## Ni₃Te₄ [C2/m], P = 4.5 GPa
r2SCAN results
lattice constant a: 12.39 Å
lattice constant b: 3.909 Å
lattice constant c: 6.625 Å
density: 8.404 g/cm³
mean distance to the nearest neighbour: 2.568 Å
mean distance from the Ni site to its first shell of neighbours: 2.778 Å

## Bi₂S₂Se [R3̄m]
PET-OMAD-S+D3(BJ) (machine-learned potential) results
volume: 25 Å³/atom